First-principles data

* TlBiF6 (R-3, #148): PBEsol m_e* 1.56 m₀
* In3ScO6 (R-3): r2SCAN m_e* 0.27 m₀
* C14H8N2 (P21), at 3 GPa: TASK (remark: doubtful: this method may have relaxed the cell to another structure than the given one) m_e* 2.23 m₀
* Pb3CdS2Se2 (R-3m, #166): r2SCAN m_e* 0.26 m₀
* 3R-WS2 (R3m), +3% shear strain between [1-100] and [11-20]: TASK (remark: doubtful) m_e* 0.61 m₀
* LiNbIrAl (F-43m, #216): HSE12 m_e* 0.29 m₀
* RbKCu2C4 (P-4m2, #115), 2 GPa: rSCAN m_e* 0.36 m₀
* Ga5Al3Te3Se5 (P3m1, #156), 1 GPa: HSE06+D3 m_e* 0.48 m₀
* C6H13ClN2 (Cmc21, #36), 1 GPa: r²SCAN+D3(BJ) (remark: doubtful: two programs disagree under rVV10) m_e* 1.18 m₀
* MgTl2CdF6 (P4/mmm): vdW-DF-cx m_e* 0.50 m₀
* KAg2TlSe2 (P-3m1, #164): HSE06 m_e* 0.11 m₀
* Y6ScInN8 (P2/m, #10): r2SCAN m_e* 0.28 m₀
* Na9NTe3 (Pm-3m): HSE06 m_e* 0.19 m₀
* PbV2O6 (P-31m, #162): PBEsol (remark: doubtful: the gap is so narrow that the bands may be inverted) m_e* 1.93 m₀
* C10H12P2O4 (P-1, #2): HSE06+D3 m_e* 1.50 m₀
* C4H20B4I2N2O6 (P-1, #2), 3 GPa: r²SCAN+D3(BJ) (remark: doubtful) m_e* 8.15 m₀